According to PBE+D4, Ga (space group I-43d) (-0.5% biaxial strain in the (111) plane) has an average DOS within approximately ±0.2 eV of the Fermi level of 0.397 states/eV per atom.
At the DFT-LDA level, Y₃ScCu₄ (space group Im3̄m) (ε_biax = +3% in the (001) plane, all other strains zero) shows an average DOS within approximately ±0.2 eV of the Fermi level of 0.646 states/eV per atom, a strain energy per atom of 20.31 meV/atom and an avg. in-plane stress (+ = tension) of 5.560 GPa.
According to r2SCAN meta-GGA, copper gallium disulfide (space group P3m1) (-2% isotropic strain within the (101̄0) plane) (remark: doubtful: the average over energy may be far from the value at the Fermi level itself, and can even change the other way) has an average DOS within approximately ±0.2 eV of the Fermi level of 0.092 states/eV per atom.
At the r2SCAN meta-GGA level, ordered NbAs₀.₂₅P₀.₇₅ (space group C2) (+0.8% isotropic strain within the (001) plane) shows an average DOS within approximately ±0.2 eV of the Fermi level of 0.118 states/eV per atom, a strain energy per atom of 2.515 meV/atom and an avg. in-plane stress (+ = tension) of 3.279 GPa.
According to DFT (PBEsol), LiCu₂ (space group I4/mmm) has an average DOS within approximately ±0.2 eV of the Fermi level of 0.309 states/eV per atom.
According to r2SCAN+rVV10, TiTaC2 (space group R-3m) has an average DOS within approximately ±0.2 eV of the Fermi level of 0.277 states/eV per atom.
According to DFT (PBEsol), zirconium mononitride (space group Fm3̄m) (cell parameters taken from TiN) has an average DOS within approximately ±0.2 eV of the Fermi level of 0.252 states/eV per atom, a Fermi velocity averaged over the Fermi surface of 12.46 10⁵ m/s, a G_VRH of 258.8 GPa, a polycrystalline Young's modulus (Hill) of 687.8 GPa, an elastic modulus C11 of 1517 GPa and an elastic modulus C12 of 245.1 GPa. When unstrained ZrN (cubic rocksalt, Fm-3m) is measured, the shear modulus is 157 GPa. When unstrained ZrN (fcc, Fm-3m) is measured, the Young's modulus is 510 GPa.
According to WC, RuCuAl2 (space group Cmme) (-1.2% uniaxial strain along [100]) has an average DOS within approximately ±0.2 eV of the Fermi level of 0.462 states/eV per atom.
At the DFT (PBEsol) level, Ge₄PbC₃ (space group P3m1) shows an average DOS within approximately ±0.2 eV of the Fermi level of 0.222 states/eV per atom.
At the vdW-DF level, Li₃Zn₂Bi₂ (space group C2/m) shows an average DOS within approximately ±0.2 eV of the Fermi level of 0.274 states/eV per atom.
According to DFT (PBEsol), CoFe (space group Cmmm) ([001] axis strained uniaxially by +0.5%) (remark: doubtful) has an average DOS within approximately ±0.2 eV of the Fermi level of 0.908 states/eV per atom, a Fermi velocity averaged over the Fermi surface of 3.452 10⁵ m/s, a largest local spin magnetic moment μ_spin of 2.519 Bohr magnetons and a strain energy per atom of 0.148 meV/atom. In experiments on unstrained CoFe (CuZn type, Pm-3m), the ordered moment is 3 μB (for Fe, ordered state).
According to AM05, delta′-niobium mononitride (space group P6₃/mmc) has an average DOS within approximately ±0.2 eV of the Fermi level of 0.202 states/eV per atom and a Fermi velocity averaged over the Fermi surface of 4.788 10⁵ m/s.